CePd2Ga3 (space group P6/mmm); r2SCAN; plasma frequency: 4.29 eV; v_F,rms: 4.79 ×10⁵ m/s; ρλ: 14.8 ×10⁻¹⁶ Ω m²; smallest principal plasma frequency: 4.20 eV; maximum plasma energy ħω_p: 4.47 eV; ρ × λ (best axis): 14.0 ×10⁻¹⁶ Ω m²
Ti2CoRh (space group Fm-3m); r2SCAN; plasma frequency: 4.22 eV; v_F,rms: 3.87 ×10⁵ m/s; ρλ: 11.1 ×10⁻¹⁶ Ω m²; transport spin polarization: 37 %
Y4C5 (space group Pbam); r2SCAN; plasma frequency: 3.26 eV; v_F,rms: 4.32 ×10⁵ m/s; ρλ: 22.0 ×10⁻¹⁶ Ω m²; smallest principal plasma frequency: 2.46 eV; maximum plasma energy ħω_p: 3.75 eV; ρ × λ (best axis): 16.0 ×10⁻¹⁶ Ω m²
vanadium(III) sulfide (V2S3) (space group P-1); r2SCAN; plasma frequency: 0.60 eV; v_F,rms: 1.20 ×10⁵ m/s; ρλ: 190 ×10⁻¹⁶ Ω m²; smallest principal plasma frequency: 0.35 eV; maximum plasma energy ħω_p: 0.85 eV; ρ × λ (best axis): 101 ×10⁻¹⁶ Ω m²
Ag2Au9In (space group P4/mmm); r2SCAN; plasma frequency: 7.59 eV; v_F,rms: 11.7 ×10⁵ m/s; ρλ: 10.2 ×10⁻¹⁶ Ω m²; smallest principal plasma frequency: 7.58 eV; maximum plasma energy ħω_p: 7.60 eV; ρ × λ (best axis): 10.1 ×10⁻¹⁶ Ω m²
NbWMo4 (space group C2/m); r2SCAN; plasma frequency: 7.20 eV; v_F,rms: 8.31 ×10⁵ m/s; ρλ: 8.33 ×10⁻¹⁶ Ω m²; smallest principal plasma frequency: 6.93 eV; maximum plasma energy ħω_p: 7.33 eV; ρ × λ (best axis): 8.17 ×10⁻¹⁶ Ω m²
SrMgAg (space group P-62m); r2SCAN; plasma frequency: 3.98 eV; v_F,rms: 5.17 ×10⁵ m/s; ρλ: 18.0 ×10⁻¹⁶ Ω m²; smallest principal plasma frequency: 3.69 eV; maximum plasma energy ħω_p: 4.52 eV; ρ × λ (best axis): 14.9 ×10⁻¹⁶ Ω m²
Ca2MgIn (space group Cmcm); r2SCAN; plasma frequency: 3.15 eV; v_F,rms: 4.64 ×10⁵ m/s; ρλ: 24.7 ×10⁻¹⁶ Ω m²; smallest principal plasma frequency: 2.66 eV; maximum plasma energy ħω_p: 3.62 eV; ρ × λ (best axis): 19.3 ×10⁻¹⁶ Ω m²
Rh2IrAl8 (space group Cm); r2SCAN; plasma frequency: 4.21 eV; v_F,rms: 5.86 ×10⁵ m/s; ρλ: 17.6 ×10⁻¹⁶ Ω m²; smallest principal plasma frequency: 2.96 eV; maximum plasma energy ħω_p: 5.67 eV; ρ × λ (best axis): 10.5 ×10⁻¹⁶ Ω m²
HfTaRu2 (space group P4/mmm); r2SCAN; plasma frequency: 4.89 eV; v_F,rms: 4.73 ×10⁵ m/s; ρλ: 10.8 ×10⁻¹⁶ Ω m²; smallest principal plasma frequency: 4.82 eV; maximum plasma energy ħω_p: 5.04 eV; ρ × λ (best axis): 10.0 ×10⁻¹⁶ Ω m²
GeTaTe4 (space group Cmc21); r2SCAN+rVV10; plasma frequency: 2.10 eV; v_F,rms: 3.04 ×10⁵ m/s; ρλ: 37.4 ×10⁻¹⁶ Ω m²; smallest principal plasma frequency: 1.59 eV; maximum plasma energy ħω_p: 2.57 eV; ρ × λ (best axis): 27.1 ×10⁻¹⁶ Ω m²
Pt2SnSi (space group Pmmn); r2SCAN; plasma frequency: 6.15 eV; v_F,rms: 9.24 ×10⁵ m/s; ρλ: 12.6 ×10⁻¹⁶ Ω m²; smallest principal plasma frequency: 5.00 eV; maximum plasma energy ħω_p: 7.42 eV; ρ × λ (best axis): 8.87 ×10⁻¹⁶ Ω m²
La2MgGaSe5 (space group Cmc21); r2SCAN+rVV10; plasma frequency: 2.24 eV; v_F,rms: 4.56 ×10⁵ m/s; ρλ: 50.9 ×10⁻¹⁶ Ω m²; smallest principal plasma frequency: 0.61 eV; maximum plasma energy ħω_p: 3.62 eV; ρ × λ (best axis): 20.8 ×10⁻¹⁶ Ω m²
EuZn5 (space group P6/mmm); r2SCAN; plasma frequency: 4.51 eV; v_F,rms: 5.65 ×10⁵ m/s; ρλ: 14.9 ×10⁻¹⁶ Ω m²; smallest principal plasma frequency: 4.18 eV; maximum plasma energy ħω_p: 4.67 eV; ρ × λ (best axis): 14.2 ×10⁻¹⁶ Ω m²
ScRh4B4 (space group P42/nmc); r2SCAN; plasma frequency: 3.62 eV; v_F,rms: 3.38 ×10⁵ m/s; ρλ: 13.9 ×10⁻¹⁶ Ω m²; smallest principal plasma frequency: 3.21 eV; maximum plasma energy ħω_p: 3.81 eV; ρ × λ (best axis): 13.2 ×10⁻¹⁶ Ω m²
La4N3S (space group R-3m); r2SCAN; plasma frequency: 2.86 eV; v_F,rms: 5.77 ×10⁵ m/s; ρλ: 36.2 ×10⁻¹⁶ Ω m²; smallest principal plasma frequency: 0.97 eV; maximum plasma energy ħω_p: 3.43 eV; ρ × λ (best axis): 25.6 ×10⁻¹⁶ Ω m²
Rb2NiBr4Cl2 (space group I4/mmm); r2SCAN+U+rVV10; plasma frequency: 1.93 eV; v_F,rms: 3.64 ×10⁵ m/s; ρλ: 52.0 ×10⁻¹⁶ Ω m²; smallest principal plasma frequency: 0.58 eV; maximum plasma energy ħω_p: 2.33 eV; ρ × λ (best axis): 36.2 ×10⁻¹⁶ Ω m²
Ni9ZnSi2 (space group P4/mmm); r2SCAN; plasma frequency: 2.97 eV; v_F,rms: 2.43 ×10⁵ m/s; ρλ: 16.1 ×10⁻¹⁶ Ω m²; smallest principal plasma frequency: 2.54 eV; maximum plasma energy ħω_p: 3.16 eV; ρ × λ (best axis): 14.7 ×10⁻¹⁶ Ω m²
La3Rh3Ga2 (space group Cmcm); r2SCAN; plasma frequency: 2.57 eV; v_F,rms: 3.50 ×10⁵ m/s; ρλ: 28.1 ×10⁻¹⁶ Ω m²; smallest principal plasma frequency: 1.65 eV; maximum plasma energy ħω_p: 3.58 eV; ρ × λ (best axis): 15.4 ×10⁻¹⁶ Ω m²
Hf2InSb3 (space group P-4m2); r2SCAN; plasma frequency: 3.78 eV; v_F,rms: 6.00 ×10⁵ m/s; ρλ: 22.5 ×10⁻¹⁶ Ω m²; smallest principal plasma frequency: 2.19 eV; maximum plasma energy ħω_p: 4.36 eV; ρ × λ (best axis): 17.0 ×10⁻¹⁶ Ω m²
MgRhCu4 (space group F-43m); r2SCAN; plasma frequency: 4.53 eV; v_F,rms: 4.94 ×10⁵ m/s; ρλ: 12.2 ×10⁻¹⁶ Ω m²
Zr5Hg3 (space group P4/mmm); r2SCAN; plasma frequency: 3.69 eV; v_F,rms: 3.61 ×10⁵ m/s; ρλ: 14.3 ×10⁻¹⁶ Ω m²; smallest principal plasma frequency: 2.52 eV; maximum plasma energy ħω_p: 4.15 eV; ρ × λ (best axis): 10.9 ×10⁻¹⁶ Ω m²
Y2MgPd4Ga3 (space group P-4m2); r2SCAN; plasma frequency: 4.48 eV; v_F,rms: 5.39 ×10⁵ m/s; ρλ: 13.7 ×10⁻¹⁶ Ω m²; smallest principal plasma frequency: 4.17 eV; maximum plasma energy ħω_p: 4.64 eV; ρ × λ (best axis): 12.3 ×10⁻¹⁶ Ω m²
MnRhZnGa (space group F-43m); r2SCAN; plasma frequency: 5.98 eV; v_F,rms: 7.20 ×10⁵ m/s; ρλ: 10.4 ×10⁻¹⁶ Ω m²; transport spin polarization: 43 %
La4Ru2Rh (space group Fdd2); r2SCAN; plasma frequency: 1.82 eV; v_F,rms: 2.07 ×10⁵ m/s; ρλ: 33.5 ×10⁻¹⁶ Ω m²; smallest principal plasma frequency: 1.64 eV; maximum plasma energy ħω_p: 2.04 eV; ρ × λ (best axis): 26.6 ×10⁻¹⁶ Ω m²
La2SnSi (space group P21/m); r2SCAN; plasma frequency: 2.37 eV; v_F,rms: 3.32 ×10⁵ m/s; ρλ: 30.7 ×10⁻¹⁶ Ω m²; smallest principal plasma frequency: 1.37 eV; maximum plasma energy ħω_p: 3.54 eV; ρ × λ (best axis): 14.4 ×10⁻¹⁶ Ω m²
NdCo2Ge2 (space group I4/mmm); r2SCAN; plasma frequency: 3.36 eV; v_F,rms: 3.59 ×10⁵ m/s; ρλ: 16.7 ×10⁻¹⁶ Ω m²; smallest principal plasma frequency: 3.05 eV; maximum plasma energy ħω_p: 3.89 eV; ρ × λ (best axis): 13.0 ×10⁻¹⁶ Ω m²
La2InGa2 (space group Cmmm); r2SCAN; plasma frequency: 2.97 eV; v_F,rms: 4.14 ×10⁵ m/s; ρλ: 24.6 ×10⁻¹⁶ Ω m²; smallest principal plasma frequency: 2.43 eV; maximum plasma energy ħω_p: 3.69 eV; ρ × λ (best axis): 16.6 ×10⁻¹⁶ Ω m²
Sr3YTi2O9 (space group P-3m1); r2SCAN; plasma frequency: 1.33 eV; v_F,rms: 1.74 ×10⁵ m/s; ρλ: 52.3 ×10⁻¹⁶ Ω m²; smallest principal plasma frequency: 1.02 eV; maximum plasma energy ħω_p: 1.46 eV; ρ × λ (best axis): 44.3 ×10⁻¹⁶ Ω m²
ScRhAu2 (space group I4/mmm); r2SCAN; plasma frequency: 3.54 eV; v_F,rms: 5.29 ×10⁵ m/s; ρλ: 22.6 ×10⁻¹⁶ Ω m²; smallest principal plasma frequency: 2.94 eV; maximum plasma energy ħω_p: 4.50 eV; ρ × λ (best axis): 14.9 ×10⁻¹⁶ Ω m²
V5MoRu2 (space group I4/mmm); r2SCAN; plasma frequency: 5.31 eV; v_F,rms: 4.62 ×10⁵ m/s; ρλ: 9.01 ×10⁻¹⁶ Ω m²; smallest principal plasma frequency: 5.28 eV; maximum plasma energy ħω_p: 5.38 eV; ρ × λ (best axis): 8.54 ×10⁻¹⁶ Ω m²
Au2GeTe (space group R-3m); r2SCAN; plasma frequency: 7.47 eV; v_F,rms: 10.1 ×10⁵ m/s; ρλ: 9.93 ×10⁻¹⁶ Ω m²; smallest principal plasma frequency: 7.23 eV; maximum plasma energy ħω_p: 7.59 eV; ρ × λ (best axis): 9.72 ×10⁻¹⁶ Ω m²